Computed values

r²SCAN+rVV10 predicts that the reaction Hf(NMe2)4 → Hf(NMe2)3* + NMe2* (Hf(NMe2)4 = tetrakis(dimethylamido)hafnium) at a full inhibitor layer of HCOOH (bound by HCOOH → CHO2* + ½ H2; 6.7 per nm²) on bare Cu(111) surface (in-plane cell area 1.48 nm²) (remark: the inhibitors move aside, over an unknown barrier) has a Bader charge of the reacting Cu atom at the transition state of 0.26 e, a Bader charge of the reacting Hf atom at the transition state of 2.56 e and a Bader charge of the reacting N atom at the transition state of -1.05 e.